crystal & system & functional & remark & energy of formation for charge state 0 [eV] \\
\hline
amorphous indium gallium oxide (1:5 In:Ga) with one O replaced by N & E$_{F}$ = E$_{C}$, relative to ½N$_{2}$ and ½O$_{2}$, O site bonded in the pristine host to Ga at 1.91, 2.06 and 2.07 Å and In at 2.33 Å & HSE & a learned potential made the glass; not checked against measurements, and a related check on crystals missed; a single hole may be bound too weakly; one site in one model & 4.95 \\